{"compound": "amorphous SiO2 surface with an OH density of 4.1 nm⁻²", "system": "reaction O-H* + Hf(MeCp)2Me(OMe) → O-Hf(MeCp)2(OMe)* + CH4 (Hf(MeCp)2Me(OMe) = methoxo(methyl)bis(methylcyclopentadienyl)hafnium) at a full inhibitor layer of trimethoxy(propyl)silane (bound by Si(nPr)(OMe)3 + H* → SiC5H13O2* + CH4O; 2.8 per nm²), less one molecule per cell,, 1.45 nm² cell, gas at 10 Pa", "method": "transition-state theory on HSE06-D3(BJ)//r2SCAN+rVV10", "remark": "not checked against measurements; a spectator ligand has slipped on or left its metal; an unconfirmed saddle; one patch of a glass that a learned potential made; the separated products may be too high; the slab has a lower form; with estimated vibrations", "log10 of the net rate per site in s⁻¹, ignoring competing reactions (150 °C)": -7.5, "log10 of the net rate per site in s⁻¹, ignoring competing reactions (250 °C)": -6.6, "log10 of the net rate per site in s⁻¹, ignoring competing reactions (350 °C)": -6.0}